Within r2SCAN+rVV10, the band of the antisymmetric Si-N stretch of N bonded to two C and Si (mixed with the symmetric N-C stretch of CH3 bonded to N; one mode per cell) at the reacting site after the step O-SiMe3* + SiH(NMe2)3 → O-SiH(NMe2)2* + SiMe3(NMe2) (earlier: SiMe3(NMe2) binds at O-H and loses NMe2 as HNMe2) on alpha-cristobalite SiO2 (101) surface carrying 4.9 × 10¹⁴ single silanols/cm² (1.6 nm² cell) (remark: such values missed their lab check in r2SCAN+rVV10; the product may have lower forms; less sure, as it couples to atoms that were held) is found to have a harm. freq. of 707 cm⁻¹.